formula	space group	system	functional	remark	result
Tb6IrBr10	P-1, #2	-	r²SCAN+rVV10	-	field gradient Vzz (Ir) 49.8 ×10²¹ V/m²; field gradient's asymmetry (Ir) 0.09; quadrupole coupling size (Ir) 983 MHz; highest NQR line (Ir) 492 MHz
TaCrPd6	P4/mmm, #123	-	r²SCAN + SOC	-	magnetic anisotropy constant 0.041 MJ/m³; magnetic anisotropy energy 0.031 meV per magnetic atom
BaIn2O4	P2_1/m, #11	interstitial Ba (Ba_i), growth conditions giving the lowest defect formation energy	r²SCAN with HSE06 band edges	further charges may be stable	formation energy with Fermi level in mid gap 0.50 eV
RbKAu4As2	I-4	-	r²SCAN+rVV10	-	field gradient Vzz (Au) -41.1 ×10²¹ V/m²; field gradient's asymmetry (Au) 0.81; quadrupole coupling size (Au) 544 MHz; highest NQR line (Au) 300 MHz